Calculations on AlBAs₂ (P4̄m2, tetragonal) (ε_biax = -0.75% in the (001) plane) with HSE yield an average volume per atom of 17.8 Å3/atom.

With r²SCAN, we obtain for ordered AlP₀.₇₅As₀.₂₅ (Amm2, orthorhombic) (ε_biax = -1.5% in the (010) plane) an average volume per atom of 20.6 Å3/atom.

Calculations on RbLi₂H₃ (Immm, orthorhombic) with GGA-PBEsol yield an average volume per atom of 12.8 Å3/atom.

Calculations on ZrCuSn (P6̄m2, hexagonal) with PET-OMat-S (machine-learned potential) yield an average volume per atom of 19.1 Å3/atom.